Computed values

Within ωB97M-V/SMD//B3LYP-D4 with no outer waters, the neutral complex [Pb(C2H3O2)(OH)(H2O)] in water (roughly seesaw, singlet, ligand bound by 2 carboxyl O; ligand, in any protonation state: acetate) is found to have a q_IAO(Pb) of 1.25 e, a total IAO partial charge on acetate of -0.69 e, an OH2 ligand group charge from intrinsic atomic orbital analysis of 0.10 e, an IAO partial charge of the OH ligand of -0.66 e and a partial charge on the most positive H atom from intrinsic atomic orbital analysis of 0.423 e.